{"formula": "AgF₃Zn", "sg": "Pm-3m, #221", "xc": "DFT-LDA", "formation energy per atom [eV atom⁻¹]": -2.06}
{"formula": "Cr₂S₄Zr", "sg": "C2/m, #12", "case": "AFM, alternating (001) planes", "xc": "GGA-PBEsol", "highest spin magnetic moment among all atomic sites [μ_B]": 2.375, "energy relative to the FM-initialized state [meV per Cr atom]": -27.15}